Calculated properties

| compound | symmetry | case | theory | remark | result |
|---|---|---|---|---|---|
| monoclinic Sr2Bi2O5 | P2_1/m, #11 | Ge_Bi (site 2 of 2), 1 in 8 | DFT-r2SCAN | - | net spin magnetic moment per cell 1 Bohr magnetons; largest on-site spin moment 0.126 Bohr magnetons |
| matlockite-type gadolinium oxide chloride | - | S_Cl, 1 in 8 | DFT-PBEsol | - | net spin magnetic moment per cell 57 Bohr magnetons; largest on-site spin moment 6.853 Bohr magnetons |
| tialite (dialuminium titanium pentaoxide) | - | Cr_Al, 12.5% Cr | DFT-PBEsol | - | net spin magnetic moment per cell 3 Bohr magnetons; largest on-site spin moment 2.342 Bohr magnetons |
| orthorhombic Li2MgBr4 | Cmmm, #65 | Bi_Mg, 1 in 8 | PBEsol+D3(BJ) | - | net spin magnetic moment per cell 1 Bohr magnetons |
| rhombohedral Ba2LaRuO6 | R-3, #148 | Se_Ru, 1 in 4 | DFT-HSE06 | not the ground state | net spin magnetic moment per cell 4 Bohr magnetons; largest on-site spin moment 1.046 Bohr magnetons |
| tetragonal indium orthophosphate | I4_1/amd, #141 | V_In×, 36-atom cell | TASK | - | net spin magnetic moment per cell 3 Bohr magnetons; largest on-site spin moment 0.435 Bohr magnetons |
| triclinic RbP2H3O6 | P-1, #2 | Se_P (site 2 of 2), 1 in 4 | PBEsol+D3(BJ) | - | net spin magnetic moment per cell 1 Bohr magnetons; largest on-site spin moment 0.205 Bohr magnetons |
| monoclinic LaAlTa2O8 | Cm, #8 | V_Ta× (site 1 of 2), 24-atom cell | DFT-r2SCAN | - | net spin magnetic moment per cell 3 Bohr magnetons; largest on-site spin moment 0.718 Bohr magnetons |
| rhombohedral Zn3Al2Te6 | R3, #146 | V_Al× (site 2 of 2), 33-atom cell | DFT-PBEsol | doubtful: the moment doesn't fit the electron count, so bands are partly filled on this k-mesh | net spin magnetic moment per cell 0.555 Bohr magnetons; largest on-site spin moment 0.049 Bohr magnetons |
| triclinic In3GaAs3Sb | P1, #1 | Fe_Ga, 1 in 4 | r²SCAN+rVV10 | - | net spin magnetic moment per cell 4.94 Bohr magnetons; largest on-site spin moment 3.556 Bohr magnetons |
| trigonal MgHgZnS3 | P3m1, #156 | Sb_Hg (site 2 of 2), 1 in 6 | r²SCAN0 | doubtful | net spin magnetic moment per cell 0.500 Bohr magnetons; largest on-site spin moment 0.083 Bohr magnetons |
| orthorhombic K2LiAs | Cmcm, #63 | V_K×, 32-atom cell | DFT-PBEsol | doubtful: the moment doesn't fit the electron count, so bands are partly filled on this k-mesh | net spin magnetic moment per cell 0.752 Bohr magnetons; largest on-site spin moment 0.122 Bohr magnetons |